DFT results

Q: What does LAK on r²SCAN geometries give for an O atom (bonded to 1 In and 2 Ga at 1.84 to 2.14 Å) in low-density amorphous InGaZnO4 (4.75 g/cm³) (defect-free, quenched sample 3) (remark: such values missed their lab check; a learned potential made the glass)?
A: The quadrupole coupling C_Q of ¹⁷O is 3.98 MHz.